crystal; symmetry; system; method; remark; surface energy per unit area [J m-2]
silver tin phosphide (Ag3Sn5P6); I-42m, #121; (100) slab; DFT-r2SCAN; -; 0.7
copper phosphide (CuP15); P2_1/c, #14; (021) slab; DFT-r2SCAN; perhaps lowered by a distortion; 0.1
(0001) ThMgGe3O9 surface; R-3, #148; -; DFT-r2SCAN; -; 0.9
Sm-Rh-Sn compound Sm4RhSn4; C2/m, #12; (20-3) slab; DFT-r2SCAN; -; 0.9
cobalt aluminum silicide (Co3Al2Si); P-3m1, #164; (10-10) slab; DFT-r2SCAN; -; 2.4
(11-2) CuH2S2O8 surface; P2_1/c, #14; -; r²SCAN+U+rVV10; -; 0.3
Ba7V4O17; R-3m; (11-20) surface; DFT-r2SCAN; -; 0.5
Sr-Ir-Ga compound Sr2Ir5Ga2; R-3m, #166; (10-11) slab; DFT-r2SCAN; -; 1.6
(010) Cu2SiS3 surface; Imm2, #44; -; DFT-r2SCAN; -; 0.3
(130) TaSn11Mg5CuO30 surface; Cm, #8; -; DFT-r2SCAN; -; 0.9
Hf-Ni-Al compound HfNiAl; Imma, #74; (100) slab, treated as non-magnetic; DFT-r2SCAN; -; 2.2
HfTiO4; I41/amd; (110) surface; DFT-r2SCAN; -; 0.9
Y-Hf-W-Re compound YHf2WRe5; Cmcm, #63; (311) slab; DFT-r2SCAN; -; 2.9
CsY2Si2Te2; P-3m1; (0001) surface; DFT-r2SCAN; -; 0.4
Mn-Fe-Al compound MnFe5Al2; P-4m2, #115; (110) slab; DFT-r2SCAN; -; 2.0
platinum gallium silicide (Pt3Ga2Si4); Imm2, #44; (101) slab; DFT-r2SCAN; -; 1.0